Computed values

A loss peak (mostly the O-H stretch of hydrogen-bonded OH bonded to Ga and In) in the infrared difference spectrum (after less before, reacting groups only, field normal to the surface, 20 cm-1 line width) of the step O-SiH2(NHtBu)* + H2O → O-SiH2(OH)* + tBuNH2 (earlier: SiH2(NHtBu)2 binds at O-H and loses NHtBu as tBuNH2) on InGaZnO4 (amorphous, surface OH: 6.9 nm⁻²) (1.2 nm² supercell) was studied in r2SCAN+rVV10 (remark: not checked against measurements; one small patch, and a learned potential made the glass; the product may have lower forms), where its infrared intensity lost (per cell, as that of one line of the same height) equals 180 km/mol.

Within r2SCAN+rVV10, a loss peak (mostly the N-H stretch of weakly hydrogen-bonded NH bonded to two Si) in the infrared difference spectrum (after less before, reacting groups only, field normal to the surface, 20 cm-1 line width) of the step N-H* + SiHCl3 → N-SiHCl2* + HCl on β-Si3N4(0001) with NH2 and NH coverages of 6.0 and 6.0 nm⁻² (1.5 nm² supercell) (remark: not checked against measurements; the product may have lower forms) is found to have an infrared intensity lost (per cell, as that of one line of the same height) of 22 km/mol.

A loss peak (mostly the O-H stretch of OH bonded to Hf and Si) in the infrared difference spectrum (after less before, reacting groups only, field normal to the surface, 20 cm-1 line width) of the step O-HfCl(OH)2* + H2O → O-Hf(OH)3* + HCl (earlier: HfCl4 binds at O-H and loses Cl as HCl, then H2O replaces the grafted group's Cl with OH, releasing HCl (twice)) on α-cristobalite SiO2(101) with 4.9 single silanols per nm² (1.6 nm² cell) was studied in r2SCAN+rVV10 (remark: not checked against measurements; the product may have lower forms), where its infrared intensity lost (per cell, as that of one line of the same height) equals 5.5 km/mol.

Within r2SCAN+rVV10, a loss peak (mostly the Si-H stretch of SiH bonded to two Ge and Si) in the infrared difference spectrum (after less before, reacting groups only, field normal to the surface, 20 cm-1 line width) of the step H* + H* → H2(g) (at neighbouring atoms of two dimers in one row (Si-H and Si-H)) on otherwise clean Si0.25Ge0.75(001)-2×1 (2.5 nm² supercell) (remark: not checked against measurements; the product may have lower forms) is found to have an infrared intensity lost (per cell, as that of one line of the same height) of 17 km/mol.